We ran GGA-PBEsol on wurtzite Al0.67Sc0.33N with Ga on 8.33% of the cation sites ((0001) film at +3% biaxial strain, one quasi-random Al28Sc16Ga4N48 cell, uniform polarization reversal through the layered hexagonal structure) and found that its ½ΔP on switching, c-axis component is 83.4 μC/cm².
When wurtzite AlN with B on 8.33% of the cation sites ((0001) film at +1% biaxial strain, one quasi-random Al44B4N48 cell, uniform polarization reversal through the layered hexagonal structure) is calculated with DFT-LDA, the ½ΔP on switching, c-axis component is 134.9 μC/cm².
We ran GGA-PBEsol on w-AlN:Sc with Sc at 25% of cation sites ((0001) film at -1% biaxial strain, one quasi-random Al36Sc12N48 cell, uniform polarization reversal through the layered hexagonal structure) and found that its ½ΔP on switching, c-axis component is 121.9 μC/cm².
We ran DFT-LDA on w-ZnO:Mg with Mg at 66.7% of cation sites (stress-free, one quasi-random Mg32Zn16O48 cell, uniform polarization reversal through the layered hexagonal structure) and found that its ½ΔP on switching, c-axis component is 79.9 μC/cm².
When wurtzite AlN with Ga on 83.3% of the cation sites (stress-free, one quasi-random Ga40Al8N48 cell, uniform polarization reversal through the layered hexagonal structure) is calculated with GGA-PBEsol, the ½ΔP on switching, c-axis component is 134.3 μC/cm².
We ran r2SCAN+rVV10 on wurtzite Ga$_{0.75}$Sc$_{0.25}$N with charge-compensating vacancies on 4.17% of cation sites and 4.17% of N sites (stress-free, one quasi-random Ga34Sc12N46 cell, uniform polarization reversal through the layered hexagonal structure) (remark: includes an atom's hop to another site) and found that its ½ΔP on switching, c-axis component is 121.4 μC/cm², its average anion displacement relative to the cations is 1.274 Å and its effective charge per anion over the polarization reversal path is -2.94 e.
We ran r2SCAN+rVV10 on wurtzite GaN with charge-compensating vacancies on 2.08% of cation sites and 2.08% of N sites (stress-free, Ga47N47 cell, uniform polarization reversal through the layered hexagonal structure) and found that its ½ΔP on switching, c-axis component is 129.0 μC/cm², its average anion displacement relative to the cations is 1.265 Å and its effective charge per anion over the polarization reversal path is -2.96 e.
When w-GaN:B with B at 8.33% of cation sites ((0001) film at 0% biaxial strain, one quasi-random Ga44B4N48 cell, uniform polarization reversal through the layered hexagonal structure) is calculated with r²SCAN, the ½ΔP on switching, c-axis component is 137.6 μC/cm².
We ran GGA-PBEsol on w-Al$_{0.67}$Sc$_{0.33}$N:Y with Y at 8.33% of cation sites ((0001) film at -2% biaxial strain, one quasi-random Al28Sc16Y4N48 cell, uniform polarization reversal through the layered hexagonal structure) and found that its ½ΔP on switching, c-axis component is 113.2 μC/cm².
When w-AlN:Sc with Sc at 41.7% of cation sites ((0001) film at -1% biaxial strain, one quasi-random Al28Sc20N48 cell, uniform polarization reversal through the layered hexagonal structure) is calculated with r2SCAN+rVV10, the ½ΔP on switching, c-axis component is 110.2 μC/cm², the average anion displacement relative to the cations is 1.075 Å and the effective charge per anion over the polarization reversal path is -3.01 e.
We ran r²SCAN on wurtzite AlN with Sc on 20.8% of the cation sites (stress-free, one quasi-random Al38Sc10N48 cell, uniform polarization reversal through the layered hexagonal structure) and found that its ½ΔP on switching, c-axis component is 120.9 μC/cm².
We ran r²SCAN on w-Al$_{0.75}$Sc$_{0.25}$N:Y with Y at 2.08% of cation sites (stress-free, one quasi-random Al35Sc12YN48 cell, uniform polarization reversal through the layered hexagonal structure) and found that its ½ΔP on switching, c-axis component is 116.3 μC/cm².
When wurtzite AlN with Gd on 16.7% of the cation sites ((0001) film at -3% biaxial strain, one quasi-random Al40Gd8N48 cell, uniform polarization reversal through the layered hexagonal structure) is calculated with GGA-PBEsol, the ½ΔP on switching, c-axis component is 135.9 μC/cm².
We ran DFT-LDA on wurtzite AlN with Sc on 33.3% of the cation sites, with the dopants filling whole columns along c (stress-free, Al32Sc16N48 cell, uniform polarization reversal through the layered hexagonal structure) and found that its ½ΔP on switching, c-axis component is 109.7 μC/cm².
When w-GaN:Gd with Gd at 8.33% of cation sites ((0001) film at -1% biaxial strain, one quasi-random Ga44Gd4N48 cell, uniform polarization reversal through the layered hexagonal structure) is calculated with r2SCAN+rVV10, the ½ΔP on switching, c-axis component is 131.5 μC/cm², the average anion displacement relative to the cations is 1.302 Å and the effective charge per anion over the polarization reversal path is -2.94 e.
When w-Al$_{0.67}$Sc$_{0.33}$N with Mg at 6.25% of the metal sites and charge-balancing vacancies at 2.08% of the N sites (stress-free, one quasi-random Al29Sc16Mg3N47 cell, uniform polarization reversal through the layered hexagonal structure) is calculated with DFT-LDA, the ½ΔP on switching, c-axis component is 100.3 μC/cm².
We ran DFT-LDA on w-GaN:B with B at 16.7% of cation sites ((0001) film at -3% biaxial strain, one quasi-random Ga40B8N48 cell, uniform polarization reversal through the layered hexagonal structure) and found that its ½ΔP on switching, c-axis component is 157.4 μC/cm².
When wurtzite GaN with Y on 33.3% of the cation sites ((0001) film at -3% biaxial strain, one quasi-random Ga32Y16N48 cell, uniform polarization reversal through the layered hexagonal structure) is calculated with r²SCAN, the ½ΔP on switching, c-axis component is 121.5 μC/cm².
We ran r2SCAN+rVV10 on w-GaN:Sc with Sc at 20.8% of cation sites (stress-free, one quasi-random Ga38Sc10N48 cell, uniform polarization reversal through the layered hexagonal structure) and found that its ½ΔP on switching, c-axis component is 123.9 μC/cm², its average anion displacement relative to the cations is 1.230 Å and its effective charge per anion over the polarization reversal path is -2.99 e.
When wurtzite Ga0.75Sc0.25N with B on 16.7% of the cation sites (stress-free, one quasi-random Ga28Sc12B8N48 cell, uniform polarization reversal through the layered hexagonal structure) is calculated with r²SCAN, the ½ΔP on switching, c-axis component is 123.2 μC/cm².
When wurtzite GaN with Sc on 16.7% of the cation sites ((0001) film at -2% biaxial strain, one quasi-random Ga40Sc8N48 cell, uniform polarization reversal through the layered hexagonal structure) is calculated with GGA-PBEsol, the ½ΔP on switching, c-axis component is 135.0 μC/cm².
We ran DFT-LDA on wurtzite ZnO with Mg on 16.7% of the cation sites (stress-free, one quasi-random Zn40Mg8O48 cell, uniform polarization reversal through the layered hexagonal structure) and found that its ½ΔP on switching, c-axis component is 86.7 μC/cm².
When w-AlN:Gd with Gd at 8.33% of cation sites (stress-free, one quasi-random Al44Gd4N48 cell, uniform polarization reversal through the layered hexagonal structure) is calculated with GGA-PBEsol, the ½ΔP on switching, c-axis component is 126.2 μC/cm².
When w-Al$_{0.75}$Sc$_{0.25}$N:Y with Y at 8.33% of cation sites ((0001) film at -1% biaxial strain, one quasi-random Al32Sc12Y4N48 cell, uniform polarization reversal through the layered hexagonal structure) is calculated with r2SCAN+rVV10, the ½ΔP on switching, c-axis component is 115.1 μC/cm², the average anion displacement relative to the cations is 1.125 Å and the effective charge per anion over the polarization reversal path is -2.97 e.
We ran r2SCAN+rVV10 on w-AlN:B with B at 25% of cation sites (stress-free, one quasi-random Al36B12N48 cell, uniform polarization reversal through the layered hexagonal structure) and found that its ½ΔP on switching, c-axis component is 145.0 μC/cm², its average anion displacement relative to the cations is 1.121 Å and its effective charge per anion over the polarization reversal path is -2.97 e.
We ran GGA-PBEsol on w-AlN:B with B at 20.8% of cation sites (stress-free, one quasi-random Al38B10N48 cell, uniform polarization reversal through the layered hexagonal structure) and found that its ½ΔP on switching, c-axis component is 144.8 μC/cm².
We ran GGA-PBEsol on wurtzite AlN with Y on 8.33% of the cation sites, with the dopants filling whole columns along c (stress-free, Al44Y4N48 cell, uniform polarization reversal through the layered hexagonal structure) and found that its ½ΔP on switching, c-axis component is 126.6 μC/cm².
We ran r²SCAN on w-Al$_{0.75}$Sc$_{0.25}$N:Y with Y at 16.7% of cation sites ((0001) film at -3% biaxial strain, one quasi-random Al28Sc12Y8N48 cell, uniform polarization reversal through the layered hexagonal structure) and found that its ½ΔP on switching, c-axis component is 119.2 μC/cm².
When wurtzite AlN with Gd on 8.33% of the cation sites ((0001) film at +1% biaxial strain, one quasi-random Al44Gd4N48 cell, uniform polarization reversal through the layered hexagonal structure) is calculated with r2SCAN+rVV10, the ½ΔP on switching, c-axis component is 122.4 μC/cm², the average anion displacement relative to the cations is 1.129 Å and the effective charge per anion over the polarization reversal path is -3.00 e.
We ran r²SCAN on w-AlN:B with B at 16.7% of cation sites ((0001) film at 0% biaxial strain, one quasi-random Al40B8N48 cell, uniform polarization reversal through the layered hexagonal structure) and found that its ½ΔP on switching, c-axis component is 143.0 μC/cm².
We ran DFT-LDA on wurtzite AlN with Sc on 4.17% of the cation sites (stress-free, one quasi-random Al46Sc2N48 cell, uniform polarization reversal through the layered hexagonal structure) and found that its ½ΔP on switching, c-axis component is 133.4 μC/cm².
We ran DFT-LDA on w-ZnO:Mg with Mg at 33.3% of cation sites ((0001) film at -2% biaxial strain, one quasi-random Zn32Mg16O48 cell, uniform polarization reversal through the layered hexagonal structure) and found that its ½ΔP on switching, c-axis component is 94.0 μC/cm².